Computed values

[DFT (PBEsol)] hafnium zirconium titanium oxide (Hf2ZrTiO8) in C222, [001] axis strained uniaxially by +0.8%: atomic volume = 13.2 A^3/atom